Calculated properties

SevenNet-0 (machine-learned potential) run on Ga₃Sc₅N₇P (space group P3m1) finished: Hill-averaged shear modulus G_H = 39.54 GPa, Young's modulus (Voigt–Reuss–Hill average) = 107.9 GPa, c11 = 184.3 GPa, c12 = 95.73 GPa, c13 = 108.5 GPa, c33 = 201.6 GPa
vdW-DF-cx run on Ag2HgSiSe4 (space group I-42m) finished: formation energy from the elements = -0.18 eV atom⁻¹
HSE06+D3 run on beryllium sulfide (space group P-3m1) finished: unit-cell parameter a = 3.443 angstrom, c-axis lattice parameter = 6.145 angstrom, density ρ = 2.162 g/cm³, mean NN distance = 2.076 angstrom; vs observed: BeS (cubic, F-43m): density 2.36 g/cm³ (298 K)
r2SCAN meta-GGA run on VCu2Ge (space group I4/mmm), +2% uniaxial strain along [110] finished: N(E) within ~0.2 eV of E_F = 0.803 states/eV per atom, average Fermi velocity = 3.590 10⁵ m/s, strain energy per atom = 3.595 meV per atom, axial stress under uniaxial loading (tensile positive) = 4.511 GPa
DFT-LDA run on SrAg₂GeSi (space group I4mm) (remark: doubtful: it includes the strain energy of another functional's geometry) finished: formation energy from the elements = -0.38 eV atom⁻¹
PET-MAD-S 1.6 (machine-learned potential) run on Mo2W5 (space group R-3m) finished: formation energy from the elements = 0.00 eV atom⁻¹
HSE12s run on Ba₂Sr₂SiGe (space group P-4m2) finished: calculated bandgap = 0.45 eV
HSE06 hybrid DFT run on hcp copper, under biaxial strain of +1.5% in the (0001) plane finished: N(E) within ~0.2 eV of E_F = 0.236 states/eV per atom, average Fermi velocity = 13.75 10⁵ m/s, strain energy per atom = 1.737 meV per atom, average in-plane normal stress (+ tensile, − compressive) = 3.204 GPa
QSGW run on chlorine (space group Cmce) finished: calculated direct band gap = 7.559 eV
HSE06 hybrid DFT run on GdCoGe₃ (space group Pmn2₁) finished: calculated bandgap = 0.00 eV
r2SCAN meta-GGA run on ScTa₂Ga₄ (space group I4/mmm) finished: volume = 17.1 Å^3/atom
DFT (PBEsol) run on Ag₃Al₅ (space group Cm) finished: volume = 16.2 Å^3/atom
WC run on Sn₃SeTe₂ (space group I4/mmm), cell parameters taken from Pb₃SeTe₂ (remark: without LO-TO splitting) finished: highest-frequency Γ mode without LO–TO splitting = 98 cm-1
LDA (VWN) run on krypton (space group P6₃/mmc), under 8 GPa finished: average electron effective mass = 0.33 m_0; vs observed: Kr (solid, Fm-3m) at ambient pressure: electron mass 0.5 m_e (from Wannier series of methyl iodide impurity, impurity absorption spectra)
r2SCAN meta-GGA run on Li₂CdSn (space group F-43m) finished: volume = 19.3 Å^3/atom
rev-vdW-DF2 run on Bi₄Te₃S₃ (space group Cm) finished: reciprocal of the direction-averaged inverse hole effective mass = 0.228 m_0
r2SCAN meta-GGA run on aluminum tetraoxycarbide (space group Cmc2₁), uniaxial ε_[001] = +1.5%, ε_⊥ = 0 finished: average electron effective mass = 0.39 m_0
rSCAN run on RuPt₃ (space group Pm-3m) (remark: doubtful: it includes the strain energy of another functional's geometry) finished: formation energy from the elements = 0.08 eV atom⁻¹
CHGNet 0.3.0 (machine-learned potential) run on Zr₂InN (space group P6₃/mmc), uniaxial ε_[0001] = +1%, ε_⊥ = 0 finished: strain energy per atom = 0.535 meV per atom, axial stress under uniaxial loading (tensile positive) = 0.928 GPa
r2SCAN+D3(BJ) run on RuN₃O₃I (space group P6₃mc), cell parameters taken from RuN₃O₃Br (remark: doubtful) finished: reciprocal of the direction-averaged inverse hole effective mass = 2.715 m_0
B1WC run on Zr3Ni4Sb2As2 (space group I-42m) finished: calculated direct band gap = 1.581 eV
HSE06+D3 run on carbon diselenide (space group P4₂/mnm), under 3 GPa finished: volume = 24.8 Å^3/atom
DFT (PBEsol) run on CsIn₄I₅ (space group R-3m) finished: c13 = 14.79 GPa, c33 = 20.07 GPa, c44 = 13.53 GPa, Poisson's ratio from the Hill-averaged bulk and shear moduli = 0.326, isotropic aggregate V_P = 2.269 km s⁻¹, polycrystalline shear wave velocity = 1.152 km s⁻¹
mBEEF run on TiCoAl₂ (space group P4/mmm) finished: volume = 13.5 Å^3/atom